Computed values

Mn5Te8 [F-43m] by r²SCAN => ΔHf -0.43 eV atom⁻¹
CuZnCoFeS4 [I-4] by r2SCAN+rVV10 => ΔHf -0.61 eV atom⁻¹
C3Sb5As [P-1] by r2SCAN+rVV10 => ΔHf 0.03 eV atom⁻¹
NiSc3O6 [Ibca] by r2SCAN+U => ΔHf -3.13 eV atom⁻¹
AgZnBSe3 [P21] by r2SCAN+rVV10 => ΔHf -0.35 eV atom⁻¹
LuCoC [P42/mmc] by r²SCAN => ΔHf -0.39 eV atom⁻¹
BaSrYTaO6 [R3] by r²SCAN => ΔHf -3.46 eV atom⁻¹
Ti2RuSi [P31m] by r²SCAN => ΔHf -0.79 eV atom⁻¹
Pb3TiO4 [Pm] by r2SCAN+U+rVV10 => ΔHf -1.87 eV atom⁻¹
Sr2YbSi3O9 [C2/c] by r²SCAN => ΔHf -3.23 eV atom⁻¹
PtSi2P4 [P-3m1] by r2SCAN+rVV10 => ΔHf -0.29 eV atom⁻¹
FeGaGe2 [P-3m1] by r²SCAN => ΔHf -0.03 eV atom⁻¹
MgIn2SiN4 [Pc] by r²SCAN => ΔHf -0.71 eV atom⁻¹
La2BiNiO6 [P-1] by r2SCAN+U+rVV10 => ΔHf -2.47 eV atom⁻¹
ZrMo2Ga4 [I4/mmm], non-spin-polarized by r²SCAN => ΔHf -0.34 eV atom⁻¹
NbMnAuSnSi [C2/m] by r²SCAN => ΔHf -0.26 eV atom⁻¹
BaSn(BO3)2 [R-3] by HSE => ΔHf -2.48 eV atom⁻¹
MnRh3Sb4 [P21/m] by r2SCAN+rVV10 => ΔHf -0.43 eV atom⁻¹
RaZrO3 [Pm-3m] by r²SCAN => ΔHf -3.52 eV atom⁻¹
Cu3HgMnSbO6 [P1] by r2SCAN+U => ΔHf -1.11 eV atom⁻¹
monoclinic yttria [C2/m], non-spin-polarized by r2SCAN+U => ΔHf -3.93 eV atom⁻¹; vs measured: Y2O3 (cubic, Ia-3): formation enthalpy = -455.4 kcal/mol (298 K)
SrCu2O2 [I41/amd], non-spin-polarized by r²SCAN => ΔHf -1.52 eV atom⁻¹
Pd5Te4 [P2/c] by r2SCAN+rVV10 => ΔHf -0.22 eV atom⁻¹
Al5RuO9 [P321] by r²SCAN => ΔHf -2.88 eV atom⁻¹